First-principles data

crystal & symmetry & system & theory & remark & result \\
\hline
Si & - & Os interstitial, charge 0, spin 1, about Td symmetry, nucleus: Si with 4 Si at 2.35 to 2.36 Å, 5.95 Å from the atom with the most spin, mean of 12 alike & DD-PBE0 on HSE06 geometries & - & spin-up minus spin-down electron count in the atom's Voronoi cell 0.008 electrons \\
alpha-quartz SiO2 & P3221 & Hf on Si's site next to interstitial H, charge 0, spin 1/2, about C1 symmetry, nucleus: Hf with 4 O at 1.91 to 1.93 Å and 1 H at 2.34 Å, part of the defect, 2.34 Å from the atom with the most spin & HSE & this charge is never the stable one & spin-up minus spin-down electron count in the atom's Voronoi cell 0.009 electrons; PAW-sphere p spin population of the atom 0.002 electrons; d-orbital spin population in the atom's PAW sphere 0.002 electrons \\
monoclinic HfO2 & P21/c & vacancy of Hf next to a vacancy of O, charge -3, spin 1/2, on the O site with 3 Hf at a mean 2.08 Å, about C1 symmetry, nucleus: Hf with 7 O at 2.05 to 2.25 Å, 3.37 Å from the atom with the most spin & HSE & - & spin-up minus spin-down electron count in the atom's Voronoi cell 0.009 electrons; s-projected spin magnetization within the atom's PAW sphere 0.001 electrons; d-orbital spin population in the atom's PAW sphere 0.008 electrons \\
3C-SiC & - & N-for-C substitution next to a C monovacancy, 3C polytype, charge 0, spin 1/2, about Cs symmetry, nucleus: C with 4 Si at 1.87 to 1.90 Å, 1.87 Å from the atom with the most spin, mean of 2 alike & r2SCAN on HSE06 geometries & - & spin-up minus spin-down electron count in the atom's Voronoi cell 0.057 electrons \\
beta-Si$_3$N$_4$ & - & B-for-Si substitution next to a H interstitial, charge -1, spin 1/2, about C1 symmetry, nucleus: Si with 4 N at 1.73 to 1.76 Å, 2.57 Å from the atom with the most spin & PBEsol on HSE06 geometries & this charge is never the stable one & spin-up minus spin-down electron count in the atom's Voronoi cell -0.001 electrons \\